Computed values

| Crystal | System | Method | Remark | Result |
|---|---|---|---|---|
| O vacancy in the interfacial region of orthorhombic HfO₂(100) on amorphous SiO₂ | 1.8 Å deep on the o-HfO₂ side of interface 1, site bound to 3 Hf | TASK | one site in one model; the defect moves or rebonds away from this site; the same calculation in HSE06 missed its lab check | (+2/0) charge transition level above the VBM of orthorhombic HfO₂ 4.58 eV |
| interstitial H near the interface of orthorhombic HfO2(100) on amorphous Al2O3 | 3.5 Å into the amorphous Al2O3 from interface 1, bonded to 1 O at charge +1, bonded to 2 Al at charge -1 | TASK | one site in one model; its depth differs with its charge; the same calculation in HSE06 missed its lab check | (+1/-1) charge transition level above the VBM of orthorhombic HfO₂ 3.50 eV |